r2SCAN predicts that Si$_{5}$C$_{4}$Ge [P3m1, No. 156] (at 12 gigapascals) has a volume of 11.1 Å³ per atom.